Calculated properties

compound & space group & theory & mean bond length between the Si site and its 4 nearest neighbours [angstrom] \\
\hline
Zr6SiGeO16 & C2 & PBE & 1.679 \\
Si$_{3}$Ge$_{7}$C$_{2}$ & Cm, #8 & r²SCAN & 2.281 \\